We ran RPBE//rev-vdW-DF2 on CH2OH adsorbed on Ru(10-15) precovered with 2.4 Me-amd per nm² (1.69 nm² cell, Me-amd: N,N'-dimethylacetamidinate) (remark: the same calculation in rev-vdW-DF2 missed its lab check on clean surfaces) and found that its formation energy referenced to gas-phase CH4, H2O and H2 is 2.05 eV.